Calculated properties

Formula; Symmetry; Case; Theory; Remark; Result
ScSmSi; I4/mmm; -; MACE-MPA-0 (machine-learned potential); -; energy of formation -0.64 eV/atom
Ga3Au4La2Sb; P-4m2; neutral Vac_Ga defect (5-fold site), 30-atom cell, from the pure elements; DFT-PBEsol; -; defect formation energy 1.41 eV
SnCd3S4; P4/mmm; Se_S defect (next to 5 Cd and 1 Sn), 1 in 16; r²SCAN-L; doubtful: it includes the strain energy of another functional's geometry; substitution energy 0.17 eV
3C-SiC; F-43m; substitutional vanadium on the Si site, 12.5% V; DFT (LDA); -; "net spin moment of the cell 0.998 μB; largest spin moment on one atom 0.812 μB"
NbTa2C3; P-3m1; neutral Vac_Nb defect, 48-atom cell; DFT-r2SCAN; -; density of states within about 0.4 eV of the Fermi level 0.294 states/eV per atom
L12 AgPt3(311) slab; -; 4.8 Å film; DFT-HSE06; -; calculated band gap 0.00 eV
In6Au2AgNi3Pd3; R3; -; PET-OMat-S (machine-learned potential); -; "transverse speed of sound in a polycrystal 1.696 km/s; elastic Debye temperature 214.6 K"
Pd5RuGeSi2(110) slab; Amm2; 6.9 Å film; rev-vdW-DF2; -; work function 4.70 eV